Calculated properties

## Pt₂Cu₃Au₃ in Pm, Pm chemical order, 43% hetero-pairs
TM results
remark: doubtful: it includes the strain energy of another functional's geometry
ΔE relative to the P2/m ordered structure (67% unlike pairs): 62.22 meV atom⁻¹